First-principles data

isolated neutral Tc–Cd atom pair, lowest unrestricted SCF solution located by scalar-relativistic CCSD(T) (remark: unlike r2SCAN's) → net number of unpaired electrons at 1.3 Å 1, net number of unpaired electrons at 1.6 Å 1
bond scission in Si<sub>2</sub>H<sub>6</sub>* yielding SiH<sub>3</sub>SiH<sub>2</sub>* + H* on hexagonal MoSi<sub>2</sub>(10-11) terminated by Si atoms by harmonic transition-state theory on RPBE//rev-vdW-DF2 (remark: the saddle is mainly another motion than the bond's breaking) → log10 of the fraction of gas-phase collisions with the surface that lead to reaction at 300 °C -8.3
the gas-phase dissociation ZnF(acac) → ZnF + acac, acac: acetylacetonato by PBE0-D3(BJ)//ωB97X-D3(BJ) (remark: not checked against measurements) → energy required to break the bond at T = 0 K 3.98 eV
In-Ga-Zn oxide (amorphous, 2:1:1 metal atomic ratio), Zn atom (bonded to 5 O; 2.65 Å from the defect) at an O vacancy holding one H (charge -1; as H on metal; the missing O was bonded to 2 In and 1 Ga; nearest metals In at 1.9 Å, Ga at 2.1 Å, In at 2.3 Å, Zn at 2.7 Å and Zn at 3.2 Å) by LAK on r2SCAN geometries (remark: such values missed their lab check; a learned potential made the glass; it may ionize in a larger cell; metals trap two of the electrons, and in HSE06 such forms are almost never as stable as charge +1) → ⁶⁷Zn NMR quadrupolar coupling parameter C_Q -4.3 MHz
TaPd<sub>2</sub> in Immm by RPBE + Boltzmann transport (remark: the same calculation in r2SCAN missed its lab check) → ρ<sub>a</sub>(295 K), phonon-limited 13.9 uOhm cm, phonon-limited electrical resistivity along b at 295 K 12.7 uOhm cm, ρ<sub>ph</sub> along the c axis at 295 K 30.8 uOhm cm, direction-averaged phonon-limited resistivity at 295 K 16.4 uOhm cm
alpha-As2Te3 in C2/m, P on Te's site, on the 4i site with 3 As neighbours at a mean 2.80 Å by r2SCAN+rVV10 with HSE06 band edges + a hydrogenic model with r2SCAN's band mass (remark: spin-orbit coupling matters here, and is left out; not converged with the cell's size; this method missed its lab check) → transition level ε(0/-) measured from the VBM 0.00 eV, transition level ε(0/-) measured down from the CBM 0.76 eV
In<sub>3</sub>AlAs<sub>4</sub> in P-43m, interstitial Ta atom (Ta<sub>i</sub>), chemically ordered alloy by hybrid DFT (HSE06) → closest tantalum–arsenic distance, charge state +4 2.53 angstrom, closest tantalum–arsenic distance, charge state +3 2.54 angstrom, closest tantalum–arsenic distance, charge state +2 2.58 angstrom, closest tantalum–aluminum distance, charge state +1 2.79 angstrom
clean CoSi<sub>2</sub>(111) with the surface stacking sequence Si/Co/Si, surface Si atom (bonded to 3 Co and 3 Si, and to Cl of the adsorbate; level with the adsorbate-free surface's top heavy atom) beside reacted SiH3Cl (split into SiH3 (on Co and Si) and Cl (on Co and Si)), coverage = 0.91/nm2 by PBEsol ΔSCF on r2SCAN+rVV10 geometries (remark: its lab check passed, but had no case like this; other products may be lower) → Si 2p3/2 binding energy (referenced to the Fermi level, calibrated to one measured line) 99.79 eV, Si 2p3/2 binding energy shift relative to the substrate peak 0.21 eV
elementary step WO<sub>2</sub>(CH<sub>3</sub>)Cl* + * → WO<sub>2</sub>Cl* + CH<sub>3</sub>* on W(110) by optB88-vdW//rev-vdW-DF2 (remark: this method puts whole depositions too far uphill) → energy of reaction with all species adsorbed separately -0.35 eV
Mo(N(CH3)2) adsorbed on Mo(110) precovered with 10.7 O per nm², periodic surface cell of 1.12 square nanometres by r2SCAN+rVV10//rev-vdW-DF2 (remark: the same calculation in rev-vdW-DF2 missed its lab check on clean surfaces; the layer rearranges into a higher form than its reference, and a lower one may exist; the layer has a lower arrangement that the search missed) → formation energy relative to Mo(s), CH<sub>4</sub>(g), NH<sub>3</sub>(g) and H<sub>2</sub>(g) 2.24 eV, change in adsorbate binding energy from the clean surface (positive = weakened, negative = strengthened) 0.25 eV
low-density amorphous InGaZnO<sub>4</sub> (4.75 g/cm³), 24 Ga atoms, melt-quench model no. 7, without defects by DFT (r2SCAN) (remark: such values missed their lab check; a learned potential made the glass) → mean absolute ⁷¹Ga quadrupolar coupling constant C_Q over all sites 17.0 MHz, ⟨abs(C_Q)⟩ of ⁷¹Ga over the 18 sites with 4 Ga–O bonds each 17.5 MHz, ⟨abs(C_Q)⟩ of ⁷¹Ga over the 6 sites with 5 Ga–O bonds each 15.5 MHz
gaseous InH3(NCMe), name: (acetonitrile)trihydridoindium by ωB97M-V//ωB97X-D3(BJ) → energy change on geometry relaxation after vertical ionization of the neutral (cation breaks into loosely associated fragments) -0.96 eV